DFT results

1. Q³ α-cristobalite SiO2(101) surface (4.9 SiOH nm⁻²), loss peak (mostly the O-H stretch of OH bonded to Hf; the higher in wavenumber of 2 such) in the infrared difference spectrum (after less before, reacting groups only, field normal to the surface, 20 cm-1 line width) of the step Hf-O-H* + InMe3 → Hf-O-InMe2* + CH4 (earlier: HfCl4 binds at O-H and loses Cl as HCl, then H2O replaces the grafted group's Cl with OH, releasing HCl (three times)), 1.6 nm² cell: r²SCAN+rVV10 (remark: not checked against measurements; the product may have lower forms) decrease in IR intensity per cell (single-line equivalent, matched by peak height) 100 km/mol